{"compound": "wurtzite aluminium nitride", "system": "complex of substitutional Li on the Al site and substitutional Zn on the Al site, charge 0, spin 3/2, about Cs symmetry, nucleus: Li with 4 N at 1.96 to 2.13 Å, part of the defect, 2.13 Å from the atom with the most spin", "method": "HSE06 hybrid DFT", "smallest-magnitude principal value of the ⁷Li hyperfine tensor [MHz]": -1.77, "intermediate-magnitude principal value of the ⁷Li hyperfine tensor [MHz]": 2.12, "⁷Li principal hyperfine coupling constant of largest magnitude [MHz]": 2.95}